Calculations on stannite Cu2HgSnTe4 with Meep, on r²SCAN+rVV10 yield a wire-grid PER at 193 nm of 19.0 dB and a wire-grid polarizer transmittance at 193 nm of 29 %.
With HSE06 hybrid DFT, we obtain for rhombohedral LaGaO3 a calculated bandgap energy of 5.43 eV. Measurements on LaGaO3 (orthorhombic perovskite, Pnma) find a band gap of 4.4 eV.